chalcopyrite ZnSiP2 (I-42d), Cl substituting for P, 1 in 16 | DFT-r2SCAN | lattice constant a 5.378 Å | lattice constant c 10.64 Å | mean distance from the doped site to its 4 nearest neighbours 2.644 Å | change in volume per atom 1.866 %
ordered Mg0.4Cd0.2Zn0.4O (Imm2, #44), substitutional copper on the zinc site (Cu(Zn)) (site 1 of 2), on 1 of 10 sublattice sites | DD-r²SCANH | theoretical widest gap near the Fermi level 3.484 eV | theoretical gap between filled and empty levels 3.484 eV | net spin moment of the cell 1 μB | largest spin moment on one atom 0.828 μB